Computed values

Task: estimate the r2SCAN result for ZrNiSi2 (space group P4/nmm, no. 129).
Answer: cell volume per atom 15 Å^3/atom